Within GGA-PBEsol, MnFeCo₄Ga₂ (space group P4/mmm, No. 123) is found to have a density of states N(E) averaged over approximately E_F ± 0.2 eV of 0.423 states/eV per atom, a spin polarization near the Fermi level of 64.29 %, a max. atomic spin moment m_s of 2.785 μB, a magnetocrystalline anisotropy per atom (positive favours an easy axis over an easy plane) of -0.002 meV atom⁻¹, a magnetocrystalline anisotropy constant K (K > 0 for an easy axis) of -0.034 MJ/m³ and an element-resolved orbital moment for the most magnetic element of 0.014 μB.